Computed values

formula & symmetry & system & method & remark & result \\
\hline
amorphous 1:2:1 indium-gallium-zinc oxide & - & Ga atom (bonded to 4 O at 1.80 to 1.89 Å) (the higher in coupling of 2 such), defect-free, quenched sample 5 & r2SCAN & such values missed their lab check; a learned potential made the glass & ⁷¹Ga C_Q 17.6 MHz; EFG tensor asymmetry 0.60 \\
V_Ga(H)_2 defect near the interface of an Al$_{2}$SiO$_{5}$ overlayer on GaN(0001) & - & 3.5 Å into the GaN from interface 1, the Ga face, (0001), of GaN against Al2SiO5 & TASK & one site in one model; one charge is only metastable; includes a wider rearrangement of the stack; an unsure charge correction; the same calculation in HSE06 missed its lab check & (+5/+4) charge transition level above the VBM of GaN -0.17 eV \\
H at an O vacancy site in amorphous In Hf oxide with In and Hf in the atomic ratio 5:1 & - & mean over sites & HSE06 + transition-state theory with r2SCAN prefactors & a learned potential made the glass; not checked against measurements; in r2SCAN it would probably ionise first at some sites & base-10 logarithm of the transition-state-theory rate (per second) of the lowest-barrier H hop between metal neighbors, q = +1, 100 °C -3.6; base-10 logarithm of the transition-state-theory rate (per second) of the lowest-barrier H hop between metal neighbors, q = +1, 250 °C 1.0; base-10 logarithm of the transition-state-theory rate (per second) of the lowest-barrier H hop between metal neighbors, q = +1, 400 °C 3.6 \\
the transition state of the gas-phase ligand exchange MoO2F2 + TiCl4 → MoO2ClF + TiCl3F & - & singlet path, step 2 of 2 & ωB97X-D3(BJ) & - & imaginary frequency magnitude 20 cm^-1; Σq_Hirshfeld (atoms of reactant 1) -0.05 e \\
Pt$_{2}$Si & No. 139 & suspended (001)-oriented film, 3.08 nm in thickness,, 21 atomic layers, both faces Si-terminated, 300 K, current along [010] & RPBE on rescaled r2SCAN geometries & not checked against measurements & ballistic conductance divided by width (G$_{b}$/W) 14.8 G₀/nm; area-specific ballistic conductance G$_{bal}$/A 0.368 ×10¹⁵ S/m²; per-area ballistic conductance ratio (G/A)/(G/A)_bulk 0.752; conductivity relative to bulk at the same constant relaxation time 0.516 \\
protonolysis reaction Ta(CH$_{3}$O)$_{5}$(g) + HI(g) → Ta(CH$_{3}$O)$_{4}$I(g) + CH$_{3}$OH(g) & - & - & PBE0-D3(BJ)//ωB97X-D3(BJ) & the same calculation in ωB97M-V missed its lab check on transition metals' reaction enthalpies & Δ$_{r}$H(298 K) -31.5 kJ/mol \\
reaction Al(acac)(CH$_{3}$)* → Al(acac)* + CH$_{3}$* on Rh(100) & - & acac: acetylacetonate & RPBE//rev-vdW-DF2 & - & reaction barrier measured from the adsorbed reactant 0.90 eV \\
H-capped Si(110) (one H per first-layer Si) functionalized with 0.8 F per nm² by displacement of H & - & recoil ejection of F from the surface, kick along the outward normal to the F atom, which has 1 F-Si bond to the surface and is outermost, 1.25 nm² cell at 0 K & r2SCAN molecular dynamics & not checked against measurements & estimated outward kinetic energy of the ejected F atom after a recoil of 7.016 eV 0.17 eV; estimated outward kinetic energy of the ejected F atom after a recoil of 8.423 eV 1.89 eV \\